Calculated properties

| Crystal | System | Functional | Remark | Result |
|---|---|---|---|---|
| the aqueous cleavage of the Zr-O bond of Zr(OH)3-OZr(OH)3 (a cluster model of ZrO2) by two HF | 3 further explicit waters, etchant at 1 mol/L, its parts already together, a path on which the metal first binds the new group | ωB97M-V/C-PCM//B3LYP-D4 | this method missed its lab check; the change with temperature is unreliable; the metal has fewer neighbors than in many solids, so may react far more easily than its film; the metal may hold too few waters; ωB97M-V's barriers on metals are below measured ones; forms with a further bridge, which can be much lower, were left out | log10 of the Eyring rate per bond in s⁻¹ (80 °C, 1 mol/L of preassociated etchant) 2.8 |
| Si-O cleavage by aqueous HF/HCl in a Si(OSiH3)2F-OSiH3 cluster representing SiO2 | associative route in 1 M pre-associated etchant with 3 extra explicit solvent waters | PBE0-D3(BJ)/SMD//B3LYP-D4 | this method missed its lab check; the change with temperature is unreliable | log10 of the Eyring rate per bond in s⁻¹ (80 °C, 1 mol/L of preassociated etchant) 1.1 |
| HF-induced splitting of Y(OH)F(H2O)-OY(OH)2(H2O) (Y2O3 model cluster) at its Y–O bond with H3O⁺ as co-reactant under aqueous conditions | 3 additional explicit water molecules, 1 M preassociated etchant, incoming ligand binds to the metal first | r2SCAN-D4/SMD//B3LYP-D4 | this method missed its lab check; the change with temperature is unreliable; rough, as its top isn't a saddle; the metal has fewer neighbors than in many solids, so may react far more easily than its film; the metal may hold too few waters; ωB97M-V's barriers on metals are below measured ones; forms with a further bridge, which can be much lower, were left out | log10 of the Eyring rate per bond in s⁻¹ (80 °C, 1 mol/L of preassociated etchant) 6.2 |
| Si(CH3)(NH2)2–NHSiH3 + H2O (aqueous Si–N cleavage, SiCN cluster model) | in neat water with 3 additional explicit waters, associative route | r2SCAN-D4/SMD//B3LYP-D4 | this method missed its lab check; the change with temperature is unreliable; ωB97M-V's Si-N barriers are far below those from measured etch rates | log10 of the Eyring rate per bond in s⁻¹ (80 °C, in pure water) 1.8; log10 of the Eyring rate per bond in s⁻¹ (160 °C, in pure water) 2.2 |
| the aqueous oxidation of the Si-Si bond of Si(SiH3)2(OH)-SiH3 (a cluster model of silicon) by HO2⁻ | 4 further explicit waters, etchant at 1 mol/L, multistep oxidation | LC-ωPBE-D3(BJ)/SMD//B3LYP-D4 | this method missed its lab check; the change with temperature is unreliable | log10 of the Eyring rate per bond in s⁻¹ (80 °C, 1 mol/L of etchant) 3.8 |
| the aqueous cleavage of the Si-O bond of SiH2(OSiH3)-OSiH3 (a cluster model of hydrogen silsesquioxane) by HF with H3O⁺ | 3 further explicit waters, etchant at 1 mol/L, its parts already together, associative path | r2SCAN-D4/SMD//B3LYP-D4 | this method missed its lab check; the change with temperature is unreliable | log10 of the Eyring rate per bond in s⁻¹ (80 °C, 1 mol/L of preassociated etchant) 1.9 |
| Si–Si bond cleavage in the silicon cluster model SiH(SiH3)2-SiH3 by HF2⁻ in the presence of NH4⁺ in aqueous solution | associative route in 1 M pre-associated etchant with 3 extra explicit solvent waters | ωB97M-V/C-PCM//B3LYP-D4 | this method missed its lab check; the change with temperature is unreliable | log10 of the Eyring rate per bond in s⁻¹ (80 °C, 1 mol/L of preassociated etchant) -8.1 |
| aqueous cleavage of the Hf-O bond of Hf(OH)3-OY(OH)2(H2O) (a cluster model of doped or mixed HfO2) by acid hydrolysis with H3O⁺ | 3 additional explicit water molecules, 1 M etchant, hydrolysis | LC-ωPBE-D3(BJ)/SMD//B3LYP-D4 | this method missed its lab check; the change with temperature is unreliable; the metal has fewer neighbors than in many solids, so may react far more easily than its film; the metal may hold too few waters; ωB97M-V's barriers on metals are below measured ones; forms with a further bridge, which can be much lower, were left out | log10 of the Eyring rate per bond in s⁻¹ (80 °C, 1 mol/L of etchant) 7.2; log10 of the Eyring rate per bond in s⁻¹ (160 °C, 1 mol/L of etchant) 8.4 |
| aqueous-phase peracetic acid oxidation of the Si-Ge bond in a SiH3-GeH3 cluster representing SiGe | concerted oxidation with 3 additional explicit waters, etchant concentration 1 mol L⁻¹ | r2SCAN-D4/SMD//B3LYP-D4 | this method missed its lab check; the change with temperature is unreliable; ωB97M-V's barriers for Ge and SiGe are far above those from measured etch rates | log10 of the Eyring rate per bond in s⁻¹ (80 °C, 1 mol/L of etchant) 0.6 |
| bond-breaking attack of HF with HOAc on the Si–Si bond of the Si model cluster Si(SiH3)F2-SiH3 in water | associative route in 1 M pre-associated etchant with 3 extra explicit solvent waters | LC-ωPBE-D3(BJ)/SMD//B3LYP-D4 | this method missed its lab check; the change with temperature is unreliable; rough, as its top isn't a saddle; B3LYP-D4 and ωB97M-V disagree, so the saddle may be misplaced | log10 of the Eyring rate per bond in s⁻¹ (80 °C, 1 mol/L of preassociated etchant) -2.0 |
| aqueous cleavage of the Si-O bond of Si(C3H7)(OH)2-OSiH3 (a cluster model of a low-k film or a silane's monolayer) by HF2⁻ | with 3 extra explicit water molecules and 1 M etchant, via an associative route | ωB97M-V/C-PCM//B3LYP-D4 | this method missed its lab check; the change with temperature is unreliable; a lower path may exist | log10 of the Eyring rate per bond in s⁻¹ (80 °C, 1 mol/L of etchant) 1.7 |
| Si–H bond-breaking reaction of the model silicon cluster SiH(SiH3)2-H with HF2⁻ in water | 1 further explicit water, etchant at 1 mol/L, associative path | ωB97M-V/C-PCM//B3LYP-D4 | this method missed its lab check; the change with temperature is unreliable; B3LYP-D4 and ωB97M-V disagree, so the saddle may be misplaced; with so few waters the separated reactants lie too high, so the etchant seems too reactive | log10 of the Eyring rate per bond in s⁻¹ (80 °C, 1 mol/L of etchant) -1.1 |
| the aqueous cleavage of the Si-N bond of SiF3-N(SiH3)2 (a cluster model of silicon nitride) by acid hydrolysis with H3O⁺ | 3 further explicit waters, etchant at 1 mol/L, associative path | ωB97M-V/C-PCM//B3LYP-D4 | this method missed its lab check; the change with temperature is unreliable; ωB97M-V's Si-N barriers are far below those from measured etch rates | log10 of the Eyring rate per bond in s⁻¹ (80 °C, 1 mol/L of etchant) -1.9; log10 of the Eyring rate per bond in s⁻¹ (160 °C, 1 mol/L of etchant) -1.4 |
| the aqueous cleavage of the Si-O bond of Si(CH3)3-OSiH3 (a cluster model of a low-k organosilicate) by F⁻ | 3 further explicit waters, etchant at 1 mol/L, associative path | LC-ωPBE-D3(BJ)/SMD//B3LYP-D4 | this method missed its lab check; the change with temperature is unreliable | log10 of the Eyring rate per bond in s⁻¹ (80 °C, 1 mol/L of etchant) -3.1 |
| the aqueous cleavage of the Si-N bond of SiF3-NHSiH3 (a cluster model of silicon nitride) by water (helped by NH3) | 3 further explicit waters, etchant at 1 mol/L, associative path | LC-ωPBE-D3(BJ)/SMD//B3LYP-D4 | this method missed its lab check; the change with temperature is unreliable; ωB97M-V's Si-N barriers are far below those from measured etch rates | log10 of the Eyring rate per bond in s⁻¹ (80 °C, 1 mol/L of etchant) 7.2 |
| aqueous cleavage of the Si-O bond of Si(OPO(OH)2)(OSiH3)2-OSiH3 (a cluster model of SiO2) by H3PO4 | with 3 extra explicit water molecules and 1 M etchant, via an associative route | ωB97M-V/C-PCM//B3LYP-D4 | this method missed its lab check; the change with temperature is unreliable | log10 of the Eyring rate per bond in s⁻¹ (80 °C, 1 mol/L of etchant) 6.1; log10 of the Eyring rate per bond in s⁻¹ (160 °C, 1 mol/L of etchant) 5.0 |
| GeH(SiH3)F-H + HF (Ge-H cleavage in water, SiGe cluster model) | with 3 extra explicit water molecules and 1 M etchant, via an associative route | LC-ωPBE-D3(BJ)/SMD//B3LYP-D4 | this method missed its lab check; the change with temperature is unreliable; ωB97M-V's barriers for Ge and SiGe are far above those from measured etch rates | log10 of the Eyring rate per bond in s⁻¹ (80 °C, 1 mol/L of etchant) -7.5 |
| Hf-O bond breaking by OH⁻(aq) in HfO2 modeled as a Hf(OH)2F-OHf(OH)3 cluster | 3 additional explicit water molecules, 1 M etchant, hydrolysis | PBE0-D3(BJ)/SMD//B3LYP-D4 | this method missed its lab check; the change with temperature is unreliable; the metal has fewer neighbors than in many solids, so may react far more easily than its film; the metal may hold too few waters; ωB97M-V's barriers on metals are below measured ones; forms with a further bridge, which can be much lower, were left out | log10 of the Eyring rate per bond in s⁻¹ (80 °C, 1 mol/L of etchant) 5.2 |
| the aqueous cleavage of the Si-O bond of Si(OH)3-OSiH3 (a cluster model of SiO2) by water (helped by H3PO4) | 3 further explicit waters, etchant at 1 mol/L, associative path | LC-ωPBE-D3(BJ)/SMD//B3LYP-D4 | this method missed its lab check; the change with temperature is unreliable | log10 of the Eyring rate per bond in s⁻¹ (80 °C, 1 mol/L of etchant) -1.3; log10 of the Eyring rate per bond in s⁻¹ (160 °C, 1 mol/L of etchant) -0.8 |
| Si–F hydrolysis of Si(OH)3-F (aqueous, HF-assisted) | with 3 extra explicit water molecules and 1 M etchant, via an associative route | ωB97M-V/C-PCM//B3LYP-D4 | this method missed its lab check; the change with temperature is unreliable | log10 of the Eyring rate per bond in s⁻¹ (80 °C, 1 mol/L of etchant) -1.5 |
| the aqueous cleavage of the Si-O bond of Si(CH3)-O at a corner of the cage Si4O6, whose other corners bear H (a cluster model of a low-k organosilicate) by H3PO4 | 3 further explicit waters, etchant at 1 mol/L, associative path | ωB97M-V/C-PCM//B3LYP-D4 | this method missed its lab check; the change with temperature is unreliable | log10 of the Eyring rate per bond in s⁻¹ (80 °C, 1 mol/L of etchant) -0.4; log10 of the Eyring rate per bond in s⁻¹ (160 °C, 1 mol/L of etchant) 0.0 |
| the aqueous cleavage of the Si-Ge bond of Si(GeH3)(OH)2-GeH3 (a cluster model of SiGe) by HO2⁻ (keeping its O-O bond) | 3 further explicit waters, etchant at 1 mol/L, associative path | PBE0-D3(BJ)/SMD//B3LYP-D4 | this method missed its lab check; the change with temperature is unreliable; ωB97M-V's barriers for Ge and SiGe are far above those from measured etch rates | log10 of the Eyring rate per bond in s⁻¹ (80 °C, 1 mol/L of etchant) 5.9 |
| the aqueous cleavage of the Si-Sn bond of SiH3-SnH3 (a cluster model of SiGeSn) by HF | 3 further explicit waters, etchant at 1 mol/L, associative path | ωB97M-V/C-PCM//B3LYP-D4 | this method missed its lab check; the change with temperature is unreliable; rough, as its top isn't a saddle | log10 of the Eyring rate per bond in s⁻¹ (80 °C, 1 mol/L of etchant) -1.4 |
| neutral aqueous hydrolysis of the Si–O linkage in a Si(NH2)2(OH)-OSiH3 cluster representing silicon oxynitride | in neat water with 3 additional explicit waters, associative route | LC-ωPBE-D3(BJ)/SMD//B3LYP-D4 | this method missed its lab check; the change with temperature is unreliable; probably overstates the barrier, as another protonated group would leave first | log10 of the Eyring rate per bond in s⁻¹ (80 °C, in pure water) 1.8; log10 of the Eyring rate per bond in s⁻¹ (160 °C, in pure water) 3.3 |